First-principles data

Task: estimate the PBEsol result for a neutral P vacancy (site 3 of 4) in B₂Al₃P₄As (R3m) (40-atom simulation cell) (remark: doubtful: the moment doesn't fit the electron count, so bands are partly filled on this k-mesh).
Answer: net spin moment of the cell 0.557 μB and largest spin moment on one atom 0.125 μB

Q: What does PBE give for substitutional H on the O site (next to 3 Ca and 3 Sr) in Sr₂CaO₃ (strontium calcium oxide) (P3̄m1) (in-plane biaxial strain of -2.4%, (0001) orientation (pseudocubic {111}), 1-in-12 substitution) (remark: doubtful)?
A: The net spin moment of the cell is 0.374 μB and the largest spin moment on one atom is 0.019 μB.